Computed values

Within r2SCAN+U, RbAgNiF$_6$ in F-43m, #216 is found to have a magnetization M of 0.00 Bohr magnetons per atom. In the lab, GaSe (phase not stated) shows a formation enthalpy of -38 kcal/mol (298 K). Within vdW-DF-cx, gamma-GaSe in R3m is found to have a formation enthalpy of -0.55 eV per atom. Within r2SCAN+rVV10, AlSbO$_3$S in P-1, #2 is found to have a crystallographic density D$_x$ of 3.88 g/cm³, an energy above the convex hull of competing phases of 50 meV per atom and an E$_{coh}$ of 5.02 eV per atom. CuMoO$_2$ in R-3m, #166 was studied in r2SCANh, where its magnetization M equals 0.00 Bohr magnetons per atom.